| Crystal | Symmetry | Theory | Cell volume per atom [Å^3/atom] |
|---|---|---|---|
| HfV4CN4 | R3m, #160 | MACE-MPA-0 (machine-learned potential) | 9.4 |